Computed values

Formula, Symmetry, System, Functional, Result, measured
C1 Mo1 V1, "P3m1, no. 156", -, AM05, N(E) within ~0.2 eV of E_F 0.552 states/eV per atom, -
As2 U1, "P4/nmm, no. 129", -, HISS, N(E) within ~0.2 eV of E_F 0.210 states/eV per atom; degree of spin polarisation around E_F 0.46 %; max. atomic spin moment m_s 1.935 μB, "ordered moment = 1.6 μB (tetragonal, for U, neutron diffraction)"
Al1 Rh1 U1, "P-62m, no. 189", "ε_[0001] = +1.5%, uniaxial", GGA-PBEsol, N(E) within ~0.2 eV of E_F 1.668 states/eV per atom; degree of spin polarisation around E_F 49.99 %; max. atomic spin moment m_s 1.580 μB; strain energy 1.427 meV/atom; σ_uniaxial (tensile > 0) 1.795 GPa, "unstrained Al1 Rh1 U1 (ZrNiAl type, P-62m): ordered moment = 0.94 μB (for U, polarized neutron diffraction)"
Ba1 Sb1 Y1, "I4/mmm, no. 139", -, WC, N(E) within ~0.2 eV of E_F 1.310 states/eV per atom, -
Cu2 Pb3 S1 Se4, "R3m, no. 160", -, GGA-PBEsol, N(E) within ~0.2 eV of E_F 0.435 states/eV per atom, -
Sc2NiGaO6, R3, on the lattice of Sc2NiAlO6, optB88-vdW, N(E) within ~0.2 eV of E_F 0.315 states/eV per atom; degree of spin polarisation around E_F 99.99 %; max. atomic spin moment m_s 0.737 μB, -
Ge3 La1 Ru1, "I4mm, no. 107", lattice fixed to that of LaFeGe3, GGA-PBEsol, N(E) within ~0.2 eV of E_F 0.356 states/eV per atom, -
VGaS2, R-3m, -, GGA-PBEsol, N(E) within ~0.2 eV of E_F 0.449 states/eV per atom; ⟨v_F⟩ 4.764 10⁵ m/s, -
Mo1 Ni8 V1, "Pmmm, no. 47", -, r²SCAN, N(E) within ~0.2 eV of E_F 1.412 states/eV per atom, -
Ca2 Ga3 La1 Pd1 Pt2, "Amm2, no. 38", -, r²SCAN, N(E) within ~0.2 eV of E_F 0.516 states/eV per atom, -
Al4 Pt3 Ru1, "P4/mmm, no. 123", -, HSE, N(E) within ~0.2 eV of E_F 0.227 states/eV per atom, -
Hf5 In3, "Cmmm, no. 65", -, HSE, N(E) within ~0.2 eV of E_F 0.573 states/eV per atom, -
Sr2Ti2Sb2OF2, I4/mmm, +1% biaxial strain in the (001) plane, TPSS, N(E) within ~0.2 eV of E_F 0.421 states/eV per atom, -
Fe2 Ta1 Ti5, "P-4m2, no. 115", -, GGA-PBEsol, N(E) within ~0.2 eV of E_F 1.409 states/eV per atom, -
Fe1 Mo1 Ta2, "Fm-3m, no. 225", -, r²SCAN, N(E) within ~0.2 eV of E_F 0.326 states/eV per atom; ⟨v_F⟩ 3.934 10⁵ m/s; arithmetic mean of the Voigt and Reuss shear moduli 117.1 GPa; aggregate Young's modulus Y (VRH) 302.4 GPa; C11 460.4 GPa; C12 132.4 GPa, -
Ba1 Ni1 O6 Sb1 Sr1, "F-43m, no. 216", -, SCAN+rVV10, N(E) within ~0.2 eV of E_F 0.160 states/eV per atom, -
Ni1 Ta5 W4, "P4/mmm, no. 123", -, HSE, N(E) within ~0.2 eV of E_F 0.623 states/eV per atom, -
Sn1 Ti2, "P6_3/mmc, no. 194", -, LDA, N(E) within ~0.2 eV of E_F 0.592 states/eV per atom, -
ZrPtGe2, P4/nmm, -, SCAN, N(E) within ~0.2 eV of E_F 0.436 states/eV per atom, -
Ca2 Lu1 O6 Ru1, "P4/mmm, no. 123", -, GGA-PBEsol, N(E) within ~0.2 eV of E_F 0.384 states/eV per atom; max. atomic spin moment m_s 1.639 μB, -
Au1 Ir1 Y2, "Fm-3m, no. 225", -, HSE, N(E) within ~0.2 eV of E_F 0.408 states/eV per atom; ⟨v_F⟩ 8.696 10⁵ m/s, -
Ag2 Ce1 N2, "P-3m1, no. 164", ε_biax = +1.2% in the (0001) plane, optB88-vdW, N(E) within ~0.2 eV of E_F 0.140 states/eV per atom, -
Cu6 Ni1, "R-3m, no. 166", -, r²SCAN, N(E) within ~0.2 eV of E_F 0.360 states/eV per atom, -
Hg4 Pb1 S5, "I4/mmm, no. 139", -, GGA-PBEsol, N(E) within ~0.2 eV of E_F 0.321 states/eV per atom, -
N1 Sc1 Ti2, "R-3m, no. 166", -, N12, N(E) within ~0.2 eV of E_F 1.186 states/eV per atom; ⟨v_F⟩ 1.733 10⁵ m/s, -
Bi1 In1 S2, "R-3m, no. 166", ε_biax = +1.6% in the (0001) plane, GGA-PBEsol, N(E) within ~0.2 eV of E_F 0.146 states/eV per atom; strain energy 4.000 meV/atom; mean in-plane stress (negative in compression) 1.743 GPa, -
Hg1 Pb4 Se5, "I4/mmm, no. 139", -, GGA-PBEsol, N(E) within ~0.2 eV of E_F 0.104 states/eV per atom, -
Ag3 Gd1 In3 Y2, "Amm2, no. 38", ε_biax = +1% in the (001) plane, GGA-PBEsol, N(E) within ~0.2 eV of E_F 0.482 states/eV per atom; degree of spin polarisation around E_F -7.43 %; max. atomic spin moment m_s 6.812 μB; strain energy 1.840 meV/atom; mean in-plane stress (negative in compression) 1.314 GPa, -
Re2 S4 Se2 Ti1, "P3m1, no. 156", -, LDA, N(E) within ~0.2 eV of E_F 0.580 states/eV per atom, -
Fe1 In5 Rh4, "P4/mmm, no. 123", lattice fixed to that of FeCo4In5, TM, N(E) within ~0.2 eV of E_F 0.409 states/eV per atom; max. atomic spin moment m_s 1.849 μB, -
LiMgPdSn-type CrFeCoGe, -, "+1.6% (001) biaxial strain, out-of-plane dimension fixed", GGA-PBEsol, N(E) within ~0.2 eV of E_F 0.765 states/eV per atom; ⟨v_F⟩ 1.353 10⁵ m/s; degree of spin polarisation around E_F 97.52 %; max. atomic spin moment m_s 1.743 μB; MCA energy (positive for easy-axis anisotropy) -0.008 meV/atom; MAE per unit volume (positive for easy-axis anisotropy) -0.117 MJ/m³, -
Ba1 Se3 Sm2, "P-3m1, no. 164", -, PBEsol+SOC, N(E) within ~0.2 eV of E_F 3.552 states/eV per atom; max. atomic spin moment m_s 5.463 μB; maximum absolute site-resolved orbital moment m_orb 1.906 μB, -